{"formula": "NbPt2", "sg": "I4/mmm", "case": "(110) surface, 9.6 Å film", "xc": "HISS", "work function [eV]": 4.95}
{"formula": "D019 InTi3", "case": "Hg on the In site, 1 out of 6", "xc": "HSE", "remark": "doubtful: the average over energy may be far from the value at the Fermi level itself, and can even change the other way", "density of states within about 0.4 eV of the Fermi level [states/eV per atom]": 0.745}
{"formula": "ordered Hg0.25Zn0.75S0.75Se0.25", "sg": "R3m", "xc": "HISS", "computed band gap [eV]": 2.19}
{"formula": "BaRuSbO6", "sg": "P312", "case": "neutral Ru interstitial, 27-atom cell", "xc": "r²SCAN", "net spin moment of the cell [μB]": 7.001, "largest spin moment on one atom [μB]": 1.657}
{"formula": "Mo3V4", "sg": "R-3m", "case": "neutral missing Mo atom (next to 8 V), 28-site supercell", "xc": "HSE", "density of states within about 0.4 eV of the Fermi level [states/eV per atom]": 0.738}
{"formula": "Ga7Ni3", "sg": "Im-3m", "case": "neutral Ni interstitial, Ga-rich environment, 40 atoms per supercell", "xc": "r²SCAN", "defect formation energy [eV]": 1.54}
{"formula": "TaLa2KO6", "sg": "R3", "case": "neutral Ta-on-La antisite (site 2 of 2), 30-atom cell, μ_i = μ_i(pure element)", "xc": "MACE-MPA-0 (machine-learned potential)", "defect formation energy [eV]": 3.52}
{"formula": "CuAg5", "sg": "Amm2", "xc": "PET-OMAD-S (machine-learned potential)", "volume [Å³ per atom]": 15.8}
{"formula": "(1 1 1)-oriented In8Ag3Au surface", "sg": "Pm-3m", "case": "11.4-Å-thick slab", "xc": "r²SCAN+SOC", "remark": "doubtful", "density of states within about 0.2 eV of the Fermi level [states/eV per atom]": 0.284}
{"formula": "Pt5Cu3", "sg": "R-3m", "case": "neutral Pt vacancy (site 1 of 3), 32-atom cell", "xc": "HSE", "density of states within about 0.4 eV of the Fermi level [states/eV per atom]": 0.479}
{"formula": "RhLiCs2Cl6", "sg": "P-3m1", "case": "S on the Cl site, 1 out of 18", "xc": "GGA-PBEsol", "substitution energy [eV]": 2.20}
{"formula": "(11-20)-oriented Al2La3Mg surface", "sg": "P-3m1", "case": "8.0-Å-thick slab", "xc": "r²SCAN+D4", "density of states within about 0.2 eV of the Fermi level [states/eV per atom]": 0.959}
{"formula": "Al3CuPd4", "sg": "P4/mmm", "xc": "SCAN+rVV10", "remark": "doubtful: it includes the strain energy of another functional's geometry", "energy of formation [eV per atom]": -0.87}
{"formula": "AgW", "sg": "Cmme", "xc": "OFR2", "remark": "doubtful: it includes the strain energy of another functional's geometry", "energy of formation [eV per atom]": 0.33}
{"formula": "MoW2Se2Te4", "sg": "P-6m2", "case": "neutral W-on-Te antisite (site 2 of 2), 36-site supercell", "xc": "r²SCAN+rVV10", "remark": "doubtful: the moment doesn't fit the electron count, so bands are partly filled on this k-mesh", "net spin moment of the cell [μB]": 0.594, "largest spin moment on one atom [μB]": 0.146}
{"formula": "Mg2Pd4Sn3", "sg": "C2/m", "xc": "HSE12", "density of states within about 0.2 eV of the Fermi level [states/eV per atom]": 0.279}
{"formula": "TiTa5Ni2", "sg": "P-4m2", "xc": "HSE", "density of states within about 0.4 eV of the Fermi level [states/eV per atom]": 0.486, "shear modulus (Hill average) [GPa]": 103.8, "Young's modulus (Hill average) [GPa]": 266.6, "elastic constant C11 [GPa]": 419.4, "elastic constant C12 [GPa]": 102.6, "elastic constant C13 [GPa]": 102.8}
{"formula": "Nb2C", "sg": "P-3m1", "case": "Si on the C site, 1 out of 9", "xc": "GGA-PBEsol", "density of states within about 0.4 eV of the Fermi level [states/eV per atom]": 0.547}
{"formula": "(1 0 1)-oriented In2Ti4Hf2C surface", "sg": "I4/mmm", "case": "14.7-Å-thick slab", "xc": "r²SCAN", "remark": "doubtful: the cells may differ in a second way, such as a distortion that only some of them made, so their differences needn't come from the stated change", "surface energy [J/m²]": 1.73}
{"formula": "Zn6S5Se", "sg": "C222", "xc": "HISS", "computed band gap [eV]": 3.68}
{"formula": "WMo3S2Se6", "sg": "Pm", "case": "neutral S vacancy (next to 1 Mo and 2 W), 24-atom cell, from the pure elements", "xc": "PET-OMAD-S (machine-learned potential)", "remark": "doubtful: it includes the strain energy of another functional's geometry", "defect formation energy [eV]": 3.57}
{"formula": "(1 1 0)-oriented Ni3Pt2Fe3Mn2 surface", "sg": "P4mm", "case": "3.7-Å-thick slab", "xc": "GGA-PBEsol", "remark": "not the ground state", "density of states within about 0.2 eV of the Fermi level [states/eV per atom]": 0.952, "largest spin moment on one atom [μB]": 3.998}
{"formula": "Sb2SSeTe", "sg": "Cm", "xc": "DFT-LDA", "remark": "doubtful: the gap is so narrow that the bands may be crossed or inverted", "computed smallest direct gap [eV]": 0.298}
{"formula": "(1 0 0)-oriented CuAsSe surface", "sg": "Pnma", "case": "5.8-Å-thick slab", "xc": "PET-OMAD-S (machine-learned potential)", "surface energy [J/m²]": 0.36}